Calculated properties

* α-cristobalite SiO2(101) with 4.9 single silanols per nm², reaction O-SiCl3* + N2H4 → O-SiCl2(NHNH2)* + HCl (co-reactant's ligand exchange; following O-H* + SiCl4 → O-SiCl3* + HCl; the grafted Si is bonded to one O of the surface), 1.63 nm² cell: RPBE//r²SCAN+rVV10 (remark: not checked against measurements) adsorption energy before reaction (negative if bound) -0.48 eV, reaction energy (from the separated reactants to the separated products) 0.20 eV, reaction energy (from the separated reactants to the separated products, at the best site found) 0.09 eV, reaction energy (from the separated reactants to the adsorbed products, before desorption) 0.13 eV, desorption energy of the gaseous product 0.07 eV
* H-terminated Si(111) (one H per surface Si atom), reaction Si-H* + Ta(NMe2)5 → Si-Ta(NMe2)4* + HNMe2 (ligand exchange on a hydrogen-ended surface), A_cell = 1.15 nm²: r²SCAN+rVV10 (remark: not checked against measurements) adsorption energy before reaction (negative if bound) -0.60 eV, reaction energy (from the separated reactants to the separated products) 0.61 eV, reaction energy (from the separated reactants to the separated products, at the best site found) 0.53 eV, reaction energy (from the separated reactants to the adsorbed products, before desorption) 0.16 eV, desorption energy of the gaseous product 0.45 eV
* Br-Ge(100) surface (2×1, 1 Br on each dimer atom), etch step (*Ge)2(*GeBr)GeBr + H2O(g) → (*Ge)2(*GeBr)Ge(OH) + HBr(g) (H2O replacing Br), A_cell = 1.28 nm²: r²SCAN+rVV10 (remark: not checked against measurements) adsorption energy before reaction (negative if bound) -0.52 eV, reaction energy (from the separated reactants to the separated products) 0.70 eV, reaction energy (from the separated reactants to the adsorbed products, before desorption) 0.41 eV, desorption energy of the gaseous product 0.28 eV